r2SCAN + spin-orbit coupling gives free holes in ordered inverse spinel Zn2TiO4 an absolute Seebeck coefficient S(T = 600 K) at doping level N = 1e+18 cm⁻³ of 791 μV K⁻¹, an absolute Seebeck coefficient S(T = 600 K) at doping level N = 1e+19 cm⁻³ of 593 μV K⁻¹, an absolute Seebeck coefficient S(T = 600 K) at doping level N = 1e+20 cm⁻³ of 394 μV K⁻¹ and an absolute Seebeck coefficient S(T = 600 K) at doping level N = 1e+21 cm⁻³ of 198 μV K⁻¹.

r2SCAN + spin-orbit coupling predicts that free holes in PbPdO2 (space group Imma) (remark: The undoped crystal's own electrons and holes change the coefficient by 10 μV/K or more up to 10¹⁹ per cm³ at 300 K, up to 10²⁰ at 600 K and up to 10²⁰ at 900 K, and the second set's often at heavier doping and lower temperature too. Those values hang on the overlap, and on giving electrons and holes the same relaxation time. r2SCAN can close a real gap. HSE06 gives these bands a gap of 0.94 eV) has an absolute Seebeck coefficient S(T = 600 K) at doping level N = 1e+18 cm⁻³ of 23 μV K⁻¹, an absolute Seebeck coefficient S(T = 600 K) at doping level N = 1e+19 cm⁻³ of 40 μV K⁻¹ and an absolute Seebeck coefficient S(T = 600 K) at doping level N = 1e+20 cm⁻³ of 98 μV K⁻¹.

r2SCAN + spin-orbit coupling predicts that conduction electrons in BaAsS3 (space group P21/c) has an absolute Seebeck coefficient S(T = 600 K) at doping level N = 1e+18 cm⁻³ of -749 μV K⁻¹, an absolute Seebeck coefficient S(T = 600 K) at doping level N = 1e+19 cm⁻³ of -550 μV K⁻¹, an absolute Seebeck coefficient S(T = 600 K) at doping level N = 1e+20 cm⁻³ of -352 μV K⁻¹ and an absolute Seebeck coefficient S(T = 600 K) at doping level N = 1e+21 cm⁻³ of -152 μV K⁻¹.

HSE06 + spin-orbit coupling gives holes in SrSF (space group Cmce) an absolute Seebeck coefficient S(T = 600 K) at doping level N = 1e+18 cm⁻³ of 609 μV K⁻¹, an absolute Seebeck coefficient S(T = 600 K) at doping level N = 1e+19 cm⁻³ of 411 μV K⁻¹, an absolute Seebeck coefficient S(T = 600 K) at doping level N = 1e+20 cm⁻³ of 213 μV K⁻¹ and an absolute Seebeck coefficient S(T = 600 K) at doping level N = 1e+21 cm⁻³ of 45 μV K⁻¹.

HSE06 + spin-orbit coupling gives free holes in Sr2CeO4 (space group Pbam) an absolute Seebeck coefficient S(T = 600 K) at doping level N = 1e+18 cm⁻³ of 766 μV K⁻¹, an absolute Seebeck coefficient S(T = 600 K) at doping level N = 1e+19 cm⁻³ of 568 μV K⁻¹, an absolute Seebeck coefficient S(T = 600 K) at doping level N = 1e+20 cm⁻³ of 371 μV K⁻¹ and an absolute Seebeck coefficient S(T = 600 K) at doping level N = 1e+21 cm⁻³ of 184 μV K⁻¹.

HSE06 + spin-orbit coupling gives holes in C15 Laves phase BaPd2 (space group Fd-3m) an absolute Seebeck coefficient S(T = 600 K) at doping level N = 1e+18 cm⁻³ of -41 μV K⁻¹, an absolute Seebeck coefficient S(T = 600 K) at doping level N = 1e+19 cm⁻³ of -40 μV K⁻¹, an absolute Seebeck coefficient S(T = 600 K) at doping level N = 1e+20 cm⁻³ of -37 μV K⁻¹ and an absolute Seebeck coefficient S(T = 600 K) at doping level N = 1e+21 cm⁻³ of 18 μV K⁻¹.

HSE06 + spin-orbit coupling gives free holes in CsCd(NO2)3 (space group R3) an absolute Seebeck coefficient S(T = 600 K) at doping level N = 1e+18 cm⁻³ of 766 μV K⁻¹, an absolute Seebeck coefficient S(T = 600 K) at doping level N = 1e+19 cm⁻³ of 568 μV K⁻¹, an absolute Seebeck coefficient S(T = 600 K) at doping level N = 1e+20 cm⁻³ of 370 μV K⁻¹ and an absolute Seebeck coefficient S(T = 600 K) at doping level N = 1e+21 cm⁻³ of 171 μV K⁻¹.

r2SCAN + spin-orbit coupling gives conduction electrons in Ba5Cd2Sb4O2 (space group C2/m) (remark: The undoped crystal's own electrons and holes change the coefficient by 10 μV/K or more up to 10¹⁸ per cm³ at 300 K, up to 10¹⁹ at 600 K and up to 10²⁰ at 900 K, and the second set's often at heavier doping and lower temperature too. Those values hang on the gap, and on giving electrons and holes the same relaxation time. r2SCAN usually makes a gap too narrow. HSE06 gives these bands a gap of 0.37 eV) an absolute Seebeck coefficient S(T = 600 K) at doping level N = 1e+18 cm⁻³ of -86 μV K⁻¹, an absolute Seebeck coefficient S(T = 600 K) at doping level N = 1e+19 cm⁻³ of -159 μV K⁻¹ and an absolute Seebeck coefficient S(T = 600 K) at doping level N = 1e+20 cm⁻³ of -142 μV K⁻¹.

HSE06 + spin-orbit coupling gives conduction electrons in C26H32N4O8Zn (space group P-1) an absolute Seebeck coefficient S(T = 600 K) at doping level N = 1e+18 cm⁻³ of -732 μV K⁻¹, an absolute Seebeck coefficient S(T = 600 K) at doping level N = 1e+19 cm⁻³ of -534 μV K⁻¹, an absolute Seebeck coefficient S(T = 600 K) at doping level N = 1e+20 cm⁻³ of -335 μV K⁻¹ and an absolute Seebeck coefficient S(T = 600 K) at doping level N = 1e+21 cm⁻³ of -132 μV K⁻¹.

r2SCAN + spin-orbit coupling gives conduction electrons in CuGaGeS4 (space group I-4) an absolute Seebeck coefficient S(T = 600 K) at doping level N = 1e+18 cm⁻³ of -579 μV K⁻¹, an absolute Seebeck coefficient S(T = 600 K) at doping level N = 1e+19 cm⁻³ of -383 μV K⁻¹, an absolute Seebeck coefficient S(T = 600 K) at doping level N = 1e+20 cm⁻³ of -201 μV K⁻¹ and an absolute Seebeck coefficient S(T = 600 K) at doping level N = 1e+21 cm⁻³ of -87 μV K⁻¹.

r2SCAN + spin-orbit coupling gives free holes in SrAl2S4 (space group Cccm) an absolute Seebeck coefficient S(T = 600 K) at doping level N = 1e+18 cm⁻³ of 727 μV K⁻¹, an absolute Seebeck coefficient S(T = 600 K) at doping level N = 1e+19 cm⁻³ of 528 μV K⁻¹, an absolute Seebeck coefficient S(T = 600 K) at doping level N = 1e+20 cm⁻³ of 331 μV K⁻¹ and an absolute Seebeck coefficient S(T = 600 K) at doping level N = 1e+21 cm⁻³ of 143 μV K⁻¹.

HSE06 + spin-orbit coupling gives conduction electrons in BaMgP2O7 (space group P21/c) an absolute Seebeck coefficient S(T = 600 K) at doping level N = 1e+18 cm⁻³ of -496 μV K⁻¹, an absolute Seebeck coefficient S(T = 600 K) at doping level N = 1e+19 cm⁻³ of -301 μV K⁻¹ and an absolute Seebeck coefficient S(T = 600 K) at doping level N = 1e+20 cm⁻³ of -127 μV K⁻¹.